Task: estimate the r²SCAN+rVV10 on rev-vdW-DF2 geometries result for an ordered monolayer of the carboxylic acid C12H24O2 (R-COOH → RCOO* + ½ H2, R = undecyl) on bare Co(0001) (4.76 molecules per nm², 1 per cell) (remark: not checked against measurements; uncertain by about 0.2 μB).
Answer: change in spin moment of the ferromagnetic slab upon adsorption 0.3 μB per molecule